Calculated properties

Crystal & Symmetry & Method & Remark & Result \\
\hline
TlIO3 & R3m & r2SCAN & - & elastic modulus c$_{11}$ 55.7 GPa; elastic modulus c$_{12}$ 24.1 GPa; elastic modulus c$_{13}$ 18.2 GPa; elastic modulus c$_{33}$ 30.1 GPa; elastic modulus c$_{44}$ 16.3 GPa; elastic modulus c$_{14}$ 2.3 GPa \\
Sc$_{6}$SiAs$_{2}$Te$_{3}$ & C2/m & r2SCAN & - & elastic modulus c$_{11}$ 164 GPa; elastic modulus c$_{12}$ 30.0 GPa; elastic modulus c$_{13}$ 35.4 GPa; elastic modulus c$_{22}$ 142 GPa; elastic modulus c$_{23}$ 59.2 GPa; elastic modulus c$_{33}$ 136 GPa \\
Zr$_{2}$NiGe & P2$_{1}$/m & r2SCAN & - & elastic modulus c$_{11}$ 260 GPa; elastic modulus c$_{12}$ 90.7 GPa; elastic modulus c$_{13}$ 80.7 GPa; elastic modulus c$_{22}$ 216 GPa; elastic modulus c$_{23}$ 134 GPa; elastic modulus c$_{33}$ 183 GPa \\
Mg$_{2}$ZrO$_{4}$ & C2/m & r2SCAN & - & elastic modulus c$_{44}$ 75.0 GPa; elastic modulus c$_{55}$ 82.6 GPa; elastic modulus c$_{66}$ 52.3 GPa; elastic modulus c$_{15}$ 12.1 GPa; elastic modulus c$_{25}$ 3.2 GPa; elastic modulus c$_{35}$ 17.7 GPa \\
Ti$_{3}$S$_{4}$ & P6$_{3}$/m & r2SCAN & - & elastic modulus c$_{11}$ 136 GPa; elastic modulus c$_{12}$ 45.7 GPa; elastic modulus c$_{13}$ 46.3 GPa; elastic modulus c$_{33}$ 168 GPa; elastic modulus c$_{44}$ 67.0 GPa \\
ZrPt$_{2}$Zn & Pmmn & r2SCAN & - & elastic modulus c$_{44}$ 41.3 GPa; elastic modulus c$_{55}$ 39.7 GPa; elastic modulus c$_{66}$ 48.3 GPa \\
Ca2GaRuO6 & P21/c & r2SCAN & - & elastic modulus c$_{11}$ 283 GPa; elastic modulus c$_{12}$ 133 GPa; elastic modulus c$_{13}$ 127 GPa; elastic modulus c$_{22}$ 290 GPa; elastic modulus c$_{23}$ 125 GPa; elastic modulus c$_{33}$ 302 GPa \\
C$_{2}$H$_{6}$KN$_{4}$O$_{4}$P & Fdd2 & r2SCAN+rVV10 & - & elastic modulus c$_{11}$ 48.4 GPa; elastic modulus c$_{12}$ 22.9 GPa; elastic modulus c$_{13}$ 28.4 GPa; elastic modulus c$_{22}$ 73.1 GPa; elastic modulus c$_{23}$ 17.7 GPa; elastic modulus c$_{33}$ 39.3 GPa \\
Y$_{6}$As$_{2}$P$_{3}$Se & C2/m & r2SCAN & - & elastic modulus c$_{44}$ 85.5 GPa; elastic modulus c$_{55}$ 54.4 GPa; elastic modulus c$_{66}$ 50.5 GPa; elastic modulus c$_{15}$ 15.9 GPa; elastic modulus c$_{25}$ -8.8 GPa; elastic modulus c$_{35}$ -7.0 GPa \\
Zn$_{2}$InF$_{8}$ & P$\bar{1}$ & r2SCAN+rVV10 & - & elastic modulus c$_{24}$ -4.5 GPa; elastic modulus c$_{25}$ 1.2 GPa; elastic modulus c$_{26}$ 0.0 GPa; elastic modulus c$_{34}$ 24.3 GPa; elastic modulus c$_{35}$ 3.8 GPa; elastic modulus c$_{36}$ 6.1 GPa \\
TaVC$_{2}$ & R$\bar{3}$m & r2SCAN & - & elastic modulus c$_{11}$ 573 GPa; elastic modulus c$_{12}$ 144 GPa; elastic modulus c$_{13}$ 151 GPa; elastic modulus c$_{33}$ 581 GPa; elastic modulus c$_{44}$ 239 GPa; elastic modulus c$_{14}$ 16.2 GPa \\
Ti$_{2}$Zn$_{3}$Al$_{3}$ & Pmmm & r2SCAN & - & elastic modulus c$_{11}$ 220 GPa; elastic modulus c$_{12}$ 67.3 GPa; elastic modulus c$_{13}$ 63.5 GPa; elastic modulus c$_{22}$ 216 GPa; elastic modulus c$_{23}$ 64.6 GPa; elastic modulus c$_{33}$ 217 GPa \\
Ag$_{6}$V$_{2}$O$_{5}$(AsO$_{4}$)$_{2}$ & C2/c & r2SCAN & - & elastic modulus c$_{44}$ 12.5 GPa; elastic modulus c$_{55}$ 25.3 GPa; elastic modulus c$_{66}$ 13.5 GPa; elastic modulus c$_{15}$ -11.6 GPa; elastic modulus c$_{25}$ -1.4 GPa; elastic modulus c$_{35}$ -25.6 GPa \\
LiYbSb & Pnma & r2SCAN & - & elastic modulus c$_{11}$ 79.1 GPa; elastic modulus c$_{12}$ 25.6 GPa; elastic modulus c$_{13}$ 11.0 GPa; elastic modulus c$_{22}$ 92.4 GPa; elastic modulus c$_{23}$ 34.9 GPa; elastic modulus c$_{33}$ 60.1 GPa \\
VBr$_{3}$ & P$\bar{1}$ & r2SCAN+U+rVV10 & - & elastic modulus c$_{45}$ 0.1 GPa; elastic modulus c$_{46}$ 1.5 GPa; elastic modulus c$_{56}$ 0.1 GPa \\
CuCrP$_{2}$S$_{6}$ & P2$_{1}$/c & r2SCAN+rVV10 & - & elastic modulus c$_{46}$ -0.6 GPa \\
C$_{13}$H$_{11}$NSSe & P$\bar{1}$ & r2SCAN+rVV10 & - & elastic modulus c$_{11}$ 17.1 GPa; elastic modulus c$_{12}$ 7.6 GPa; elastic modulus c$_{13}$ 8.9 GPa; elastic modulus c$_{22}$ 17.7 GPa; elastic modulus c$_{23}$ 13.0 GPa; elastic modulus c$_{33}$ 27.6 GPa \\
YbMn$_{2}$As$_{2}$ & P$\bar{3}$m1 & r2SCAN & - & elastic modulus c$_{11}$ 121 GPa; elastic modulus c$_{12}$ 39.5 GPa; elastic modulus c$_{13}$ 30.6 GPa; elastic modulus c$_{33}$ 114 GPa; elastic modulus c$_{44}$ 48.5 GPa; elastic modulus c$_{14}$ 9.0 GPa \\
V$_{5}$Rh$_{6}$Ga & Immm & r2SCAN & - & elastic modulus c$_{44}$ 135 GPa; elastic modulus c$_{55}$ 162 GPa; elastic modulus c$_{66}$ 124 GPa \\
MgZr2N & R3m & r2SCAN & - & elastic modulus c$_{11}$ 214 GPa; elastic modulus c$_{12}$ 54.1 GPa; elastic modulus c$_{13}$ 55.7 GPa; elastic modulus c$_{33}$ 179 GPa; elastic modulus c$_{44}$ 45.7 GPa; elastic modulus c$_{14}$ 6.0 GPa \\
Cu$_{2}$SnS$_{3}$ & Fdd2 & r2SCAN & - & elastic modulus c$_{11}$ 120 GPa; elastic modulus c$_{12}$ 39.7 GPa; elastic modulus c$_{13}$ 63.3 GPa; elastic modulus c$_{22}$ 122 GPa; elastic modulus c$_{23}$ 62.9 GPa; elastic modulus c$_{33}$ 99.4 GPa \\
TiNb2Se2S4 & R3m & r2SCAN+rVV10 & - & elastic modulus c$_{11}$ 166 GPa; elastic modulus c$_{12}$ 59.8 GPa; elastic modulus c$_{13}$ 8.6 GPa; elastic modulus c$_{33}$ 46.0 GPa; elastic modulus c$_{44}$ 7.9 GPa; elastic modulus c$_{14}$ 1.0 GPa \\
TlAgO$_{2}$ & R$\bar{3}$m & r2SCAN & - & elastic modulus c$_{11}$ 128 GPa; elastic modulus c$_{12}$ 74.0 GPa; elastic modulus c$_{13}$ 82.7 GPa; elastic modulus c$_{33}$ 261 GPa; elastic modulus c$_{44}$ 4.8 GPa; elastic modulus c$_{14}$ 2.6 GPa \\
Y$_{2}$Ga$_{5}$ & C2/m & r2SCAN & - & elastic modulus c$_{44}$ 64.3 GPa; elastic modulus c$_{55}$ 60.5 GPa; elastic modulus c$_{66}$ 52.3 GPa; elastic modulus c$_{15}$ 14.5 GPa; elastic modulus c$_{25}$ 0.5 GPa; elastic modulus c$_{35}$ 7.1 GPa \\
SrAu5Zn & I-4m2 & r2SCAN & elastically unstable & elastic modulus c$_{11}$ 99.7 GPa; elastic modulus c$_{12}$ 126 GPa; elastic modulus c$_{13}$ 73.6 GPa; elastic modulus c$_{33}$ 183 GPa; elastic modulus c$_{44}$ 18.1 GPa; elastic modulus c$_{66}$ 14.0 GPa \\
KMnCl3 & Pm-3m & r2SCAN+U & - & elastic modulus c$_{11}$ 66.0 GPa; elastic modulus c$_{12}$ 21.3 GPa; elastic modulus c$_{44}$ 16.5 GPa \\
Mn$_{3}$Cr$_{2}$Sn(PO$_{4}$)$_{6}$ & P1 & r2SCAN+U & - & elastic modulus c$_{24}$ -19.0 GPa; elastic modulus c$_{25}$ -9.3 GPa; elastic modulus c$_{26}$ -6.8 GPa; elastic modulus c$_{34}$ -11.7 GPa; elastic modulus c$_{35}$ -7.7 GPa; elastic modulus c$_{36}$ -11.3 GPa \\
Sc$_{3}$Pt$_{5}$ & Cmmm & r2SCAN & - & elastic modulus c$_{44}$ 30.9 GPa; elastic modulus c$_{55}$ 42.2 GPa; elastic modulus c$_{66}$ 98.6 GPa \\
Mg$_{4}$Ag$_{3}$In & P4/mmm & r2SCAN & - & elastic modulus c$_{11}$ 117 GPa; elastic modulus c$_{12}$ 15.2 GPa; elastic modulus c$_{13}$ 59.1 GPa; elastic modulus c$_{33}$ 70.1 GPa; elastic modulus c$_{44}$ 52.9 GPa; elastic modulus c$_{66}$ 11.4 GPa \\
Ni$_{4}$Pd$_{5}$ & Immm & r2SCAN & - & elastic modulus c$_{44}$ 99.9 GPa; elastic modulus c$_{55}$ 99.8 GPa; elastic modulus c$_{66}$ 52.0 GPa \\
Ba2LaAl2Sb4 & C2/m & r2SCAN+rVV10 & - & elastic modulus c$_{44}$ 16.9 GPa; elastic modulus c$_{55}$ 19.4 GPa; elastic modulus c$_{66}$ 21.8 GPa; elastic modulus c$_{15}$ 3.1 GPa; elastic modulus c$_{25}$ 2.0 GPa; elastic modulus c$_{35}$ 0.4 GPa \\
Ca$_{4}$Pt$_{3}$Ag & R$\bar{3}$m & r2SCAN & - & elastic modulus c$_{11}$ 109 GPa; elastic modulus c$_{12}$ 50.6 GPa; elastic modulus c$_{13}$ 45.2 GPa; elastic modulus c$_{33}$ 114 GPa; elastic modulus c$_{44}$ 28.0 GPa; elastic modulus c$_{14}$ -2.1 GPa \\